DFT results

Compound  Symmetry  System  Theory  Remark  a_iso(¹⁷O) [MHz]  Axial component of the ¹⁷O hyperfine tensor, (A∥ − A_iso)/2 [MHz]
HfO2  Pca21  In on Hf's site, charge -2, spin 1/2, about C1 symmetry, nucleus: O with 2 Hf at 1.97 to 2.06 Å and 1 In at 2.29 Å, 2.29 Å from the atom with the most spin  r2SCAN on HSE06 geometries  this charge is never the stable one; the electron may be partly the host's own; in a test radical the isotropic part was over 25% off the all-electron value  -53.8  -5.04